crystal & space group & system & method & remark & structural energy difference relative to the Pm$\bar{3}$m form [meV per atom] \\
\hline
ilmenite-type NaNbO3 & R-3 & - & LDA & - & -25.70 \\
Ag$_3$Bi & P$\bar{6}$m2, No. 187 & - & revPBE & doubtful: it includes the strain energy of another functional's geometry & 86.28 \\
tetragonal SrHfO$_3$ & I4/mcm, No. 140 & - & PBEsol & - & -32.27 \\
cubic BiAlO$_3$ & - & started as R-3m & PBEsol & - & 0.00 \\
tetragonal BaTiO$_3$ & P4mm, No. 99 & - & r²SCAN & - & -6.72 \\
tausonite (SrTiO$_3$) & - & started as Pmmm & LDA & - & 0.06 \\
PbHfO$_3$ & I4/m, No. 87 & - & PBEsol & doubtful & 49.78 \\
cubic CaZrO3 & Pm-3m & started as Cmmm & PBE & - & 0.00 \\
cubic BaZrO$_3$ & - & started as P4mm & LDA & doubtful: it includes the strain energy of another functional's geometry & 0.03 \\
CsHgBr$_3$ & P6$_3$/mmc, No. 194 & - & PBEsol & - & -1.13 \\
SrZrO$_3$ & P4mm, No. 99 & - & PW91 & doubtful: it includes the strain energy of another functional's geometry & -5.77 \\
Sn & Pm-3m & started as R-3m & optB88-vdW & doubtful & -14.01 \\
ReO$_3$ & P6$_3$22, No. 182 & - & MACE-MPA-0 (machine-learned potential) & - & 118.5 \\
rocksalt PbSe & - & - & r²SCAN & doubtful: it includes the strain energy of another functional's geometry & -262.2 \\
cubic PbTiO3 & Pm-3m & started as Pmmm & PBE & - & 0.00 \\
rhombohedral Sb & - & started as R-3m & LDA & doubtful: it includes the strain energy of another functional's geometry & -12.03 \\